Simulation summary

crystal, space group, system, functional, remark, result
tetragonal Cd₄SSe₃, P4/mmm, -, HSE06, -, calculated band gap 0.41 eV
ScAl3O6, R-3, -, PBEsol, doubtful, hole mass (harmonic mean over directions) 1.259 m_e
Ca2ZrTiO6, Fm-3m, -, PET-MAD-S 1.6 (machine-learned potential), -, volume 12.6 Å³ per atom
trigonal CrCuSeTe, P3m1, -1.6% axial strain in the [0001] direction, PBEsol, -, lattice constant a 3.903 Å; lattice constant c 5.644 Å; density 7.183 g/cm³; mean distance to the nearest neighbour 2.631 Å; shortest distance from Te to its first shell of neighbours 2.692 Å; longest distance from Te to its first shell of neighbours 2.704 Å
monoclinic Sc₄InN₅, C2/m, -, PBEsol, -, calculated smallest direct gap 1.298 eV
Sr2OI2, Cmmm, -, SevenNet-0 (machine-learned potential), -, formation energy -2.08 eV per atom
Zn2SSe, P3m1, "-3.6% biaxial strain in the (0001) plane, other dimensions held", HSE06@PBE, -, calculated smallest direct gap 2.803 eV
tetragonal CoPdSi₂, P4mm, -, PET-OMat-S (machine-learned potential), -, volume 12.9 Å³ per atom